DFT results

formula & symmetry & system & functional & remark & result \\
\hline
AcAlF6 & R-3m & at 8 GPa & GGA-PBEsol & - & volume 11.4 Å³/atom \\
MgLa2Hg3 & P4/mmm & - & HSE06 & doubtful: it relaxed to a cell whose proportions differ from the given one's by over 8% & volume 27.0 Å³/atom \\
trigonal LiLaSTe & P3m1 & - & WC & - & energy of formation -1.64 eV/atom \\
PdSnSb2 & Cmmm & - & HISS & without LO-TO splitting & top optical phonon 192 cm-1 \\
tetragonal Hf$_3$Ru$_2$Fe & P4/mmm & - & GGA-PBEsol & - & energy of formation -0.61 eV/atom \\
trigonal InGa$_2$Al$_3$As$_6$ & P3m1 & - & LDA & - & calculated smallest direct gap 0.251 eV \\
IrCuAl4 & P4/mcc & - & PET-MAD-S 1.6 (machine-learned potential) & - & lowest optical phonon at the zone centre (negative if imaginary) -46.20 cm⁻¹ \\
monoclinic MgCd$_2$Se$_3$ & Cc & - & r²SCAN & - & volume 27.9 Å³/atom \\